Calculated properties

crystal, space group, method, E_surf [J m-2]
BaAg2Ge2(103) surface, "I4/mmm, tetragonal", r2SCAN meta-GGA, 0.72